{"formula": "rock salt calcium sulfide(001) surface", "case": "slab thickness = 8.5 Å", "xc": "DFT (PBE)", "IP [eV]": 4.7}
{"formula": "tetragonal InGaAl2N4(100) surface", "sg": "I-4", "case": "slab thickness = 4.6 Å", "xc": "HSE06@PBE", "IP [eV]": 5.4}
{"formula": "Hg2SeTe", "sg": "Pmc21", "case": "(010) surface, 7.7 Å film", "xc": "r2SCAN+D3(BJ)", "IP [eV]": 5.1}
{"formula": "orthorhombic RbAuO2(100) surface", "sg": "Cmcm", "case": "slab thickness = 4.7 Å", "xc": "DFT (PBE)", "IP [eV]": 3.2}
{"formula": "ZnGePAs", "sg": "R3m", "case": "(11-20) surface, 7.8 Å film", "xc": "DFT (PBEsol)", "IP [eV]": 5.1}
{"formula": "SrCd2As2", "sg": "P-3m1", "case": "(0001) surface, 7.3 Å film", "xc": "DFT (PBE)", "IP [eV]": 4.2}
{"formula": "pyrite-type palladium diselenide(010) surface", "case": "slab thickness = 6.3 Å", "xc": "DFT (r2SCAN)", "IP [eV]": 5.1}
{"formula": "InSb", "case": "(110) film, about 9 Å thick", "xc": "PBEsol+D3", "IP [eV]": 4.6}